1. free-standing (100) slab of polar orthorhombic (Pca21) ZrO2 with 6 cation layers, polar axis c, with 2 H2O taken up on each face per 26 Å² cell: PBEsol on r²SCAN+rVV10 geometries (remark: not checked against measurements) energy relative to the bulk monoclinic (P21/c) phase and free H2O at 0 K 0.9 meV per cation, energy of the crystal that it was cut from relative to the bulk monoclinic (P21/c) phase 52.3 meV per cation
2. substrate-free Hf0.5Zr0.5O2 film 4 cation layers thick, cut parallel to the (001) plane of the monoclinic P21/c crystal, Hf and Zr in alternate planes, with 2 H2O taken up on each face per 27 Å² cell: one-shot HSE06 on r²SCAN+rVV10 orbitals and geometries (remark: not checked against measurements) energy relative to the bulk monoclinic (P21/c) phase and free H2O at 0 K 12.5 meV per cation, energy of the crystal that it was cut from relative to the bulk monoclinic (P21/c) phase 0.1 meV per cation